Calculated properties

r2SCAN gives a neutral vacant ruthenium site (Va_Ru) (next to 6 Ru, 7 Sc and 1 Ti) in Sc5TiRu6 (Cmmm, #65) (pure-element reservoirs, 36-atom supercell) a defect formation enthalpy ΔH_f of 1.52 eV.
BLYP predicts that the (101) face of MgSc2Pd3 (P4/mmm, #123) (9.3 Å thick film) has a computed band gap of 0.00 eV.
optB88-vdW predicts that the (110) face of L21 VRu2Ga (8.4 Å thick film) (remark: doubtful: it includes the strain energy of another functional's geometry) has an E_surf of 2.47 J/m².
HSE06 gives SrCa6Mg2 (P4/mmm, #123) a near-Fermi-level density of states (DOS, window half-width ≈ 0.4 eV) of 0.862 states/eV per atom.
PBEsol predicts that the (100) face of Ni5Ge (Cmmm, #65) (3.5 Å thick film) has a magnetic moment per atom of 0.23 μ_B/atom.
PBEsol predicts that the (110) face of CdZnTe2 (Pmc2_1, #26) (11.5 Å thick film) has an E_surf of 0.25 J/m².
r2SCAN predicts that a mercury dopant on an aluminum site (Hg_Al) in AuAlS2 (C2/c, #15) (25% Hg doping) has a lattice parameter a of 14.67 Å, a cell length b of 3.691 Å, a length of lattice vector c of 6.274 Å, an average distance from the dopant site to its 6 nearest neighbors of 2.619 Å and a volumetric strain based on volume per atom of 5.904 %.
r2SCAN predicts that Mg2Cd2Hg4Te3Se5 (I4mm) has a near-Fermi-level density of states (DOS, window half-width ≈ 0.4 eV) of 0.372 states/eV per atom.
r2SCAN predicts that Ti3Ni2Au3 (P-62m, #189) has a near-Fermi-level density of states (DOS, window half-width ≈ 0.4 eV) of 0.790 states/eV per atom.
PBEsol predicts that a bismuth dopant on a lead site (Bi_Pb) in Mg2PbMnO6 (R3, #146) (on 1 of 4 sublattice sites) has a net magnetic moment of the simulation cell (spin only) of 11 μB and a max. atomic spin moment m_s of 2.489 μB.
PBEsol predicts that a zinc dopant on a silicon site (Zn_Si) in MgNi2Si2 (I4/mmm, #139) (on 1 of 10 sublattice sites) has a near-Fermi-level density of states (DOS, window half-width ≈ 0.4 eV) of 0.471 states/eV per atom.
PBEsol+SOC gives TaFeSi (Pnma, #62) a near-Fermi-level density of states (DOS, window half-width ≈ 0.4 eV) of 0.729 states/eV per atom.
r2SCAN predicts that the (001) face of KLiO (Cmce, #64) (6.4 Å thick film) has a CBM depth below vacuum of 1.57 eV.
r2SCAN predicts that HfMn2Al4 (I4/mmm, #139) has a magnetic moment per atom of 0.75 μ_B/atom.
PET-OMat-S (machine-learned potential) gives the (010) face of CoMnS3 (P2_1/m, #11) (6.5 Å thick film) an E_surf of 0.63 J/m².
HSE06 predicts that an osmium dopant on an iron site (Os_Fe) in BaFeAl3 (Pm-3m, #221) (on 1 of 7 sublattice sites) has a near-Fermi-level density of states (DOS, window half-width ≈ 0.4 eV) of 0.289 states/eV per atom.